{"formula": "Cs3La2PuTe6", "sg": "C2/m", "xc": "r2SCAN+rVV10", "energy above hull (E_hull) [meV per atom]": 0.0, "atomisation energy per atom [eV atom⁻¹]": 4.12, "mass density [g cm⁻³]": 5.53, "ΔEf with SOC [eV atom⁻¹]": -1.649}
{"formula": "Li2NbVOs2Ge2", "sg": "No. 115", "xc": "r2SCAN shifted to the HSE06 gap", "ordinary index no at 589 nm (E ⊥ c)": 4.70, "index of refraction for c-polarized light (589 nm)": 5.75}
{"formula": "NbPt9Al2", "sg": "No. 123", "xc": "r2SCAN", "σ_abs/V for a small spherical nanoparticle in water at λ = 400–700 nm [μm²/μm³]": 8.5, "σ_abs/V for a small spherical nanoparticle in water at λ = 700–1350 nm [μm²/μm³]": 2.7}
{"formula": "Cs3ThF7", "sg": "No. 8", "xc": "r2SCAN+SOC", "magnitude of the valence-band spin splitting [meV]": 13, "linear spin-splitting coefficient for holes [eV Å]": 0.09, "spin-splitting energy ΔE (CB) [meV]": 0.00}
{"formula": "Cs2PaNp3O12", "sg": "No. 2", "xc": "r2SCAN+U", "average Cs Bader charge [e]": 0.93, "average Pa Bader charge [e]": 2.99, "average Np Bader charge [e]": 2.83, "average O Bader charge [e]": -1.11}
{"formula": "TlCeSn2Br8", "sg": "No. 10", "xc": "r2SCAN+U", "splitting between the top valence band and the next same-spin band [eV]": 0.14, "energy distance to the opposite-spin VBM [eV]": 0.14}
{"formula": "Ta3NiB7", "sg": "No. 63", "xc": "r2SCAN", "shortest B–B distance [Å]": 1.68, "shortest Ni–B bond length [Å]": 2.16, "shortest Ta–B bond length [Å]": 2.36}
{"formula": "Mn6TiO12", "sg": "No. 2", "xc": "r2SCAN+U shifted to the HSE06 gap", "calculated excess of the optical onset over the energy gap [eV]": 0.17, "E_onset (direct absorption, α = 10/μm) [eV]": 2.58, "α_dir(589 nm) [per μm]": 2.6, "ideal solar cell efficiency for a 0.5 μm thick absorber with direct absorption only [%]": 19.8}
{"formula": "MnCoZn", "sg": "I4mm", "xc": "r2SCAN", "bulk modulus K [GPa]": 130}
{"formula": "AgMoO2(PO4)", "sg": "P21/c", "xc": "r2SCAN+SOC", "magnitude of the valence-band spin splitting [meV]": 0.00, "linear spin-splitting coefficient for holes [eV Å]": 0.00, "spin-splitting energy ΔE (CB) [meV]": 0.00, "CB spin-splitting coefficient α [eV Å]": 0.00}
{"formula": "Mn5(SO3)2(SO4)(OH)4·2H2O", "sg": "P21/m", "xc": "r2SCAN+U", "energy above hull (E_hull) [meV per atom]": 31, "mass density [g cm⁻³]": 3.04}
{"formula": "Y3BiSe", "sg": "No. 62", "xc": "r2SCAN+rVV10", "Vzz(Bi) [×10²¹ V/m²]": -26.2, "Bi-site field-gradient asymmetry parameter": 0.70, "magnitude of the Bi quadrupole coupling constant [MHz]": 267, "Bi NQR frequency ν_NQR (highest line) [MHz]": 42.7, "Vzz(Se) [×10²¹ V/m²]": 3.05, "Se-site field-gradient asymmetry parameter": 0.78}
{"formula": "Ba2V3O8(OH)", "sg": "No. 11", "xc": "r2SCAN+U", "bulk modulus K [GPa]": 82}
{"formula": "PdHfF6", "sg": "No. 148", "xc": "r2SCAN", "splitting between the top valence band and the next same-spin band [eV]": 0.01}
{"formula": "YbPdGe2", "sg": "No. 71", "xc": "r2SCAN", "mean atomic volume [Å^3/atom]": 19.3}
{"formula": "LaY2In", "sg": "No. 71", "xc": "r2SCAN", "ρλ figure of merit along the worst transport axis [×10⁻¹⁶ Ω m²]": 22.9}
{"formula": "Sc10RuZn3", "sg": "No. 194", "xc": "r2SCAN", "saturation magnetisation μ_0M_s [T]": 0.064, "spin polarization at the Fermi level [%]": -21}
{"formula": "LaPt2SnSi", "sg": "P4/nmm", "xc": "r2SCAN", "per-atom electron population of the occupied Sn(5s) states": 1.4, "occupied Sn 5s band centre relative to EF [eV]": -7.91, "per-atom electron population of the occupied Sn(5p) states": 2.7, "occupied Sn 5p band centre relative to EF [eV]": -3.75, "per-atom electron population of the occupied Si(3p) states": 2.8, "occupied Si 3p band centre relative to EF [eV]": -4.03}
{"formula": "VMoRu2", "sg": "No. 123", "xc": "r2SCAN", "ε2^inter(0.5 eV)": 53, "ε2^inter(0.75 eV)": 50, "ε2^inter(1 eV)": 58, "ε2^inter(1.25 eV)": 77, "ε2^inter(1.5 eV)": 56, "ε2^inter(2 eV)": 40}
{"formula": "V6GaSn", "sg": "No. 200", "xc": "r2SCAN", "shortest V–V distance [Å]": 2.40, "shortest V–Ga bond length [Å]": 2.74, "shortest V–Sn bond length [Å]": 2.77}
{"formula": "K2Fe(PO4)2", "sg": "No. 147", "xc": "r2SCAN+U", "mean atomic volume [Å^3/atom]": 14.9}
{"formula": "MgRh2Bi", "sg": "No. 123", "xc": "r2SCAN", "Vzz(Mg) [×10²¹ V/m²]": -1.71, "Mg-site field-gradient asymmetry parameter": 0.00, "magnitude of the Mg quadrupole coupling constant [MHz]": 8.25, "Mg NQR frequency ν_NQR (highest line) [MHz]": 2.47, "Vzz(Rh) [×10²¹ V/m²]": -5.77, "Rh-site field-gradient asymmetry parameter": 0.45}
{"formula": "NaNb2O4(PO4)", "sg": "No. 19", "xc": "r2SCAN", "per-atom electron population of the occupied Nb(4d) states": 2.5, "centroid of the occupied Nb 4d PDOS (E_VBM = 0) [eV]": -3.66, "per-atom electron population of the occupied P(3p) states": 1.0, "centroid of the occupied P 3p PDOS (E_VBM = 0) [eV]": -5.08, "per-atom electron population of the occupied O(2p) states": 4.9, "centroid of the occupied O 2p PDOS (E_VBM = 0) [eV]": -2.46}
{"formula": "La8Co2C", "sg": "No. 12", "xc": "r2SCAN", "ρλ figure of merit along the worst transport axis [×10⁻¹⁶ Ω m²]": 47.2, "degree of spin polarization of the current [%]": 11}